Calculated properties

At the r2SCAN-D4/SMD//B3LYP-D4 level, the aqueous cleavage of the Si-Si bond of SiH3-SiH3 (a cluster model of silicon) by acid hydrolysis with H3O⁺ (adduct-free direct pathway, 1 M etchant, 3 added explicit waters) (remark: this method missed its lab check; probably too high, as the hydronium must stay beside the bond) shows an overall free-energy barrier ΔG‡ (25 °C, largest climb from the reactants or any earlier minimum) of 160.6 kJ mol⁻¹ and a log10 of the reaction rate per bond in 1/s from the Eyring equation at 25 °C with 1 M etchant of -15.3.
According to HSE06, an unsaturated Ga bond with As_2O back-bonds near the interface of Al₂O₃ on cation-terminated In₀.₅Ga₀.₅As(001) (0.5 Å into the In0.5Ga0.5As from interface 1, the upper cation-terminated (001) face of In0.5Ga0.5As against Al2O3, total charge 0, reaction: Ga-H → bare Ga + H in a nearby bond) (remark: one path at one site in one model; the bonds that change differ from those named; not checked against measurements) has a barrier for the forward reaction of 1.77 eV.
According to optB88-vdW//r2SCAN+rVV10, tetrakis(dimethylamido)hafnium adsorbed on a full inhibitor layer of bis(dimethylamino)dimethylsilane (bound by SiMe2(NMe2)2 → SiC4H12N* + C2H6N*; 1.1 per nm²), less one molecule per cell, on pristine TiN(100) (1.78 nm² supercell) (remark: not checked against measurements) has an adsorption energy for molecular (undissociated) adsorption, negative if favorable of -2.90 eV.
At the DD-PBE0 level, a substitutional fluorine impurity (F_O) in amorphous In-Ga-Zn-O of composition In:Ga:Zn = 2:1:1 (original O-site coordination: 1 Ga + 2 In at 1.87, 2.10 and 2.25 Å, respectively) (remark: a learned potential made the glass; not checked against measurements; one site in one model) shows a reaction energy for filling the oxygen vacancy with ½F₂ (charge state 0 → +1, Fermi level at the CBM, negative if favorable) of -4.33 eV and a reaction energy for filling the oxygen vacancy with ½F₂ (charge state +2 → +1, Fermi level at the CBM, negative if favorable) of -4.77 eV.
At the transition-state theory on r2SCAN+rVV10 level, the reaction O-H* + Ru(tmm)(CO)3 → O-Ru(CO)3(tmm·H)* (Ru(tmm)(CO)3 = tricarbonyl(trimethylenemethane)ruthenium) at a full inhibitor layer of butylphosphonic acid (bound by BuPO3H2 + OH* → PC4H10O3* + H2O; 5.4 per nm²) on a-Al₂O₃ (7.2 OH/nm²) (1.11 nm² slab cell, gas phase at 10 Pa) (remark: not checked against measurements; a structure isn't fully relaxed; from a constrained structure, not a true saddle; one patch of a glass that a learned potential made; the final products' energy is unknown; the reference layer relaxed to a lower form; the slab has a lower form; with estimated vibrations) shows a log10 of the net rate per site in s⁻¹ at 150 °C, ignoring competing reactions of -156.7, a log10 of the net rate per site in s⁻¹ at 250 °C, ignoring competing reactions of -127.1 and a log10 of the net rate per site in s⁻¹ at 350 °C, ignoring competing reactions of -106.9.
At the ωB97M-V/SMD//B3LYP-D4 level, the aqueous cleavage of the Si-F bond of SiH2(SiH3)-F (a cluster model of silicon after a halogen's etch) by water (3 further explicit waters, in pure water, associative path) (remark: this method missed its lab check; in ωB97M-V/SMD it lies below a neighboring minimum, so is no barrier from that side) shows a Gibbs free energy change from the isolated reactants to the second transition state (involving 2 H transfers) at 25 °C of 62.1 kJ mol⁻¹ and a TS3 free energy relative to infinitely separated reactants (Si–F scission with 2 H transfers, T = 25 °C) of 64.5 kJ mol⁻¹.
At the r2SCAN+rVV10 level, the reaction Mo(MeCp)(CO)2(NO) → Mo(MeCp)(CO)2* + NO* (Mo(MeCp)(CO)2(NO) = dicarbonyl(methylcyclopentadienyl)(nitrosyl)molybdenum) on bare Mo(110) (1.12 nm² cell) (remark: not checked against measurements) shows a reaction energy from the separated reactants to the adsorbed products, with the surface annealed of -5.41 eV.
According to collision theory for hard spheres 5 Å across, the gas-phase ligand exchange InCl3 + BH3 → InHCl2 + BH2Cl (remark: not checked against measurements; no saddle was found, and the real rate may be far lower) has an upper limit to log₁₀ k at 100 °C (high-pressure limit, k in cm³ molecule⁻¹ s⁻¹) of -9.2, an upper limit to log₁₀ k at 200 °C (high-pressure limit, k in cm³ molecule⁻¹ s⁻¹) of -9.2, an upper limit to log₁₀ k at 300 °C (high-pressure limit, k in cm³ molecule⁻¹ s⁻¹) of -9.1 and an upper limit to log₁₀ k at 400 °C (high-pressure limit, k in cm³ molecule⁻¹ s⁻¹) of -9.1.
At the rev-vdW-DF2 level, adsorbed SiH₃N(CH₃)₂ on the Si-terminated (011) facet of IrSi (axes chosen so that b < a < c) (remark: this method missed its lab check on binding energies; a pose with a barely broken bond is lower; some starts fell apart, so it may be short-lived) shows a free energy of adsorption with harmonic vibrational contributions at 200 °C and 10 Pa of -0.10 eV, a free energy of adsorption with harmonic vibrational contributions at 300 °C and 10 Pa of 0.17 eV and a free energy of adsorption with harmonic vibrational contributions at 400 °C and 10 Pa of 0.44 eV.
At the ωB97M-V//ωB97X-D3(BJ) level, the gas-phase dissociation MoF3Cl → MoF3 + Cl (remark: not checked against measurements) shows a bond dissociation energy (BDE) at 0 K of 3.26 eV.
According to PBEsol, I on a lattice site (I_Si) in diamond cubic silicon (Fd3̄m) (q = +1) (remark: rough, as its electronic state depends on the k-points) has an I–Si interatomic distance (4 closest Si neighbours) of 2.80 Å and an I–Si stretching force constant for the 4 nearest Si neighbors of 1.1 eV/Å².
At the PBE0-D3(BJ) level, the gas-phase reaction InMe2(NHiPr) → InMe2 + NHiPr shows a d(In-N) to the leaving ligand in the reactant of 2.027 Å, a total Wiberg-Mayer bond order to the leaving ligand of 0.96, a relaxed force constant of the bond that breaks of 279 N/m, an atoms-in-molecules (AIM) charge on the leaving ligand in the reactant of -0.57 e and an electronic dissociation energy with fragments kept at their geometries in the reactant of 303 kJ mol⁻¹.
According to r2SCAN+rVV10, a tetragonal P4mm BaTiO₃(001) ferroelectric capacitor with Pt(001) electrodes under short-circuit boundary conditions (13 cation planes thick, ending in TiO2, fcc Pt strained to fit the film, abrupt single-domain model, planes counted from the interface that the polarization points away from) (remark: not checked against measurements) has a Fermi-level density of states of cation layer 13 of 0.18 per eV per cation.
At the PBEsol + Boltzmann transport with a constant mean free path level, NiAs-type AuSn (cell and coordinates from the r²SCAN meta-GGA) (remark: not checked against measurements) shows an orbital magnetoresistance with the field perpendicular to the current (three-axis average, field × mean free path = 100 T nm) of 0.80 %, an orbital magnetoresistance with the field perpendicular to the current (three-axis average, field × mean free path = 1000 T nm) of 28 %, a three-axis-averaged longitudinal orbital magnetoresistance at Bλ = 100 T·nm of 0.39 % and a three-axis-averaged longitudinal orbital magnetoresistance at Bλ = 1000 T·nm of 13 %.
At the ωB97M-V//ωB97X-D3(BJ) level, the gas-phase ligand exchange Pt(CH3)2(cod) + SiH2Cl2 → Pt(CH3)(cod)Cl + SiH2ClCH3 (cod: 1,5-cyclooctadiene) (remark: not checked against measurements; part of the path wasn't followed, so the barrier may be higher) shows a ΔH‡ (298 K, singlet path, vs. separated reactants) of 110.5 kJ mol⁻¹.
According to PBEsol on HSE06 geometries, the F–B complex (Fᵢ–B_Si) in quartz (silica) (P3₂21) (charge -1, spin 1/2, about C1 symmetry, nucleus: B with 3 O at 1.36 to 1.37 Å, part of the defect, 3.24 Å from the atom with the most spin) has a ¹¹B Fermi contact term A_iso of -0.12 MHz, an A_dip(¹¹B) (A∥ = A_iso + 2A_dip) of 0.51 MHz, a nuclear quadrupole coupling constant of ¹¹B of 3.01 MHz and a Voronoi atomic spin population ρ of 0.000 electrons.
At the PW6B95-D3(BJ)//ωB97X-D3(BJ) level, the bimolecular gas-phase abstraction step OH + Si(CH₃)₄ → H₂O + Si(CH₂)(CH₃)₃ shows a ΔH_rxn at 298 K of -64.5 kJ mol⁻¹.
At the rev-vdW-DF2//r2SCAN+rVV10 level, the reaction Ru(EtCp)(dmpd) → Ru(dmpd)* + EtCp* (Ru(EtCp)(dmpd) = (2,4-dimethylpentadienyl)(ethylcyclopentadienyl)ruthenium) on bare W(110) (1.13 nm² cell) (remark: not checked against measurements) shows a reaction energy from the separated reactants to the adsorbed products, with the surface annealed of -4.30 eV.
According to r2SCAN, an O atom (bonded to 2 In and 2 Zn; 3.69 Å from the defect) at an O vacancy (charge +2; the missing O was bonded to 2 In, 1 Ga and 1 Zn; nearest metals In at 2.1 Å, In at 2.3 Å, Ga at 2.4 Å, Zn at 2.9 Å and Ga at 3.3 Å) in amorphous In-Ga-Zn oxide (In:Ga:Zn = 3:1:2) (remark: not checked against measurements; a learned potential made the glass; includes a lasting rearrangement of the glass; without the cell's charged background, about 0.2 eV higher per unit of positive charge; with the core hole its sign may differ) has an initial-state O 1s core-level binding energy shift relative to the O average in the defect-free film of 0.04 eV and a ΔEB(O 1s, initial state) with respect to the same site in the defect-free cell of -0.34 eV.
According to PBEsol, phosphorus impurity at the CSL Σ5 (210)[001] symmetric tilt boundary in fcc rhodium (0.81 nm² per solute atom) (remark: the same calculation in r2SCAN missed its lab check) has a segregation energy at the most stable site, relative to a substitutional site in bulk Rh (negative = favorable segregation) of -1.90 eV.
At the r2SCAN level, wurtzite ZnO containing 16.7 at.% beryllium relative to total cations (0 GPa, one Zn₄₀Be₈O₄₈ quasirandom supercell, spatially uniform +P to −P switching through P6_3/mmc) (remark: not checked against measurements) shows a polarization switching barrier of 172.9 meV per formula unit, an energy of the switched state relative to the initial state, with the dopant sites unchanged of -0.2 meV per formula unit and a spontaneous polarization Ps (half the switched charge along c) of 90.0 μC/cm².
At the ωB97M-V//r2SCAN+rVV10 level, H₂O₂ adsorbed on a clean amorphous InGaZnO₄ surface (adsorbed without dissociation, 0.86/nm²) (remark: not checked against measurements; one small patch, and a learned potential made the glass; at best metastable, as a reacted form is lower in r2SCAN+rVV10) shows a binding energy to the surface (negative if bound) of -1.38 eV.
At the r2SCAN with HSE06 band edges level, the As interstitial (Asᵢ) in bixbyite indium(III) oxide (Ia3̄) (under the most favourable growth conditions for the dopant, Δμ_As = 0 eV relative to the elemental phase) (remark: a lower state may be missing; an unsure finite-size correction; not checked against measurements) shows a charge-state +5 formation energy (EF at the VB maximum) of -4.41 eV, a charge-state +4 formation energy (EF at the VB maximum) of -3.64 eV, a charge-state +3 formation energy (EF at the VB maximum) of -3.26 eV and a formation energy with the Fermi level at midgap of 0.65 eV.
According to transition-state theory on optB88-vdW//r2SCAN+rVV10, the reaction N-H* + Hf(NEtMe)4 → N-Hf(NEtMe)3* + HNEtMe (Hf(NEtMe)4 = tetrakis(ethylmethylamido)hafnium) on AlN(0001) slab in which three of every four top aluminum atoms carry NH₂ and the fourth carries NH₃ (1.00 nm² slab cell, gas phase at 10 Pa) (remark: r2SCAN+rVV10 missed its lab check on sticking probabilities; crowded by its periodic images; the polar slab has an unscreened field) has a log10 of the net rate per site in s⁻¹ at 150 °C, ignoring competing reactions of -2.4, a log10 of the net rate per site in s⁻¹ at 250 °C, ignoring competing reactions of -2.8, a log10 of the net rate per site in s⁻¹ at 350 °C, ignoring competing reactions of -3.2 and a log10 of the net rate per site in s⁻¹ at 450 °C, ignoring competing reactions of -3.4.